Computed values

rev-vdW-DF2 gives PbCdSnTe$_{4}$ (R3m) an average DOS within approximately ±0.2 eV of the Fermi level of 0.599 states/eV per atom.

TPSS gives Ag2Cu3 (R-3m) (+3.38% shear strain between [1-100] and [0001]) an average DOS within approximately ±0.2 eV of the Fermi level of 0.285 states/eV per atom.

DFT-PBE gives LiAg$_{2}$Bi (Fm$\bar{3}$m) (remark: doubtful) an average DOS within approximately ±0.2 eV of the Fermi level of 0.173 states/eV per atom.

rSCAN gives WCrN (P4/nmm) (+2% uniaxial deformation along [110]) an average DOS within approximately ±0.2 eV of the Fermi level of 0.441 states/eV per atom.

DFT-r2SCAN gives HfTiCl$_{6}$ (P312) (at a pressure of 3 GPa) an average DOS within approximately ±0.2 eV of the Fermi level of 0.688 states/eV per atom, a near-E$_{F}$ spin polarization of 100 % and a maximum spin magnetic moment on a single atom of 1.334 μB.

DFT-PBEsol predicts that MgSnAs$_{2}$ (R3m) (ε = -4.5% along [0001], all other strain components zero) (remark: doubtful) has an average DOS within approximately ±0.2 eV of the Fermi level of 0.050 states/eV per atom.

DFT (LDA) predicts that CrMnTe2 (Pnnm) (+1.5% biaxial strain in the (001) plane) has an average DOS within approximately ±0.2 eV of the Fermi level of 0.774 states/eV per atom, a maximum spin magnetic moment on a single atom of 2.988 μB, an E$_{strain}$ of 2.565 meV atom⁻¹ and a mean biaxial stress (tension positive) of 1.598 GPa.

DFT-PBE predicts that MgAl (R$\bar{3}$m) (ε = +1.5% along [1$\bar{1}$00], all other strain components zero) has an average DOS within approximately ±0.2 eV of the Fermi level of 0.384 states/eV per atom, a mean Fermi speed of 12.76 10⁵ m/s, an E$_{strain}$ of 1.251 meV atom⁻¹ and an axial stress under uniaxial loading (tensile positive) of 1.311 GPa.